cubic GaMnNi2 (Fm-3m), +1% biaxial strain in (001), no Poisson relaxation by PBE → net spin moment 1.0 μB per atom; vs expt.: unstrained GaMnNi2 (Fm-3m): saturation moment per atom = 1 μB (bulk samples)
BiMn2ScO6 (R3), -2.4% biaxial strain in the (0001) plane by PBE → net spin moment 0.8 μB per atom
tetragonal SnHgCu2O4 (I-42m) by PBE → net spin moment 0.0 μB per atom
monoclinic W3Gd2Si4 (P21/c) by PBE+U → net spin moment 1.6 μB per atom
Nd2V2O7 (Fd-3m), -1.5% biaxial strain in the (001) plane by PBEsol → net spin moment 0.7 μB per atom
orthorhombic CoSrOS (Pmmm), under 2 GPa by PBE → net spin moment 0.5 μB per atom
Cr3GaO (Pm-3m), on the lattice of Cr3GaN by SCAN → net spin moment 0.6 μB per atom
Cd2Mn2Nb2O9 (P-3c1) by PBE+U → net spin moment 0.0 μB per atom
tetragonal NiFeMn (I4mm), ε_biax = -1.5% in the (001) plane by PBEsol (remark: doubtful: the cells may be in different spin or electronic states, so their differences needn't come from the stated change) → net spin moment 0.2 μB per atom
orthorhombic NiPdCoRu (Pmmm), +3% biaxial strain in (001), no Poisson relaxation by PBEsol → net spin moment 1.1 μB per atom
Zr3V9Ge10 (Cm) by PBE → net spin moment 0.0 μB per atom
tetragonal PdRuMn6N2 (P4/mmm), ε_biax = -0.75% in the (001) plane by PBEsol (remark: doubtful) → net spin moment 1.1 μB per atom
MnSnCl6 (R3) by LDA → net spin moment 0.6 μB per atom
WFeCu2Sb2 (P4mm) by PBE → net spin moment 0.0 μB per atom
trigonal Mn3CdTe4 (P-3m1) by r²SCAN → net spin moment 0.6 μB per atom
cubic ZnCo2As (Fm-3m) by PBE → net spin moment 0.3 μB per atom